formula & symmetry & method & result \\
\hline
Ba₄GeO₈Si & No. 31 & rigid-ion Morse (force field) & volume 17.0 Å3/atom \\
barium calcium palladium oxide BaCaPdO₄ & No. 10 & MACE-MPA-0 (machine-learned potential) & volume 17.0 Å3/atom \\
Zn2Al3InO8 & R-3m & r2SCAN+D4 & volume 10.1 Å3/atom \\
intermetallic WCuNi₂ & No. 119 & r²SCAN & bulk resistivity at room temperature 39.8 uOhm cm \\